According to r²SCAN, the (101) surface of SrB2C2 in I4/mcm (8.9 Å film) has an ionisation energy of 3.57 eV.
At the HISS+SOC level, monoclinic InSnI3 (110) in C2/m, #12 (8.6 Å slab) shows an ionisation energy of 6.12 eV.
At the r²SCAN level, trigonal Ca2H3Br (11-20) in P-3m1, #164 (11.6 Å slab) shows an ionisation energy of 3.57 eV.
According to r²SCAN, tetragonal Al2AsBi (110) in I-42d, #122 (8.5 Å slab) has an ionisation energy of 5.01 eV.
At the r²SCAN level, hexagonal Sc2PAs (11-20) in P63/mmc, #194 (5.6 Å slab) shows an ionisation energy of 4.41 eV.
At the TASK level, a two-dimensional crystal of Ge2AlTaO6 shows an ionisation energy of 6.30 eV.
According to r²SCAN, rhombohedral Ra2AsI (11-20) in R-3m, #166 (4.9 Å slab) has an ionisation energy of 3.01 eV.
At the PBEsol level, the (100) surface of In2Ga3AsSb4 in Imm2 (4.4 Å film) shows an ionisation energy of 4.74 eV.
At the LDA level, the (100) surface of SrSeO3 in Pnma (18.7 Å film) shows an ionisation energy of 5.87 eV.
According to TM, orthorhombic Hf2N2Se (010) in Immm, #71 (12.3 Å slab) has an ionisation energy of 5.30 eV.
According to HSE06, triclinic Pb5Sn2S7 (010) in P-1, #2 (13.0 Å slab) has an ionisation energy of 4.56 eV.
At the HSE06+D3(BJ) level, a two-dimensional crystal of orthorhombic UO2Br in Cmcm, #63 (2 layers thick) shows an ionisation energy of 7.76 eV.
According to WC, the (11-20) surface of Zr2N2S in P-3m1 (5.4 Å film) has an ionisation energy of 3.90 eV.
At the LDA level, rhombohedral CdInSbS (11-20) in R3m, #160 (4.4 Å slab) shows an ionisation energy of 5.55 eV.
According to vdW-DF-cx, the (100) face of tetragonal magnesium sulfide (MgS) in P42/mnm, #136 (10.2 Å slab) has an ionisation energy of 6.66 eV.
According to r²SCAN, a two-dimensional crystal of Ga4TeSeS2 (remark: doubtful) has an ionisation energy of 5.83 eV.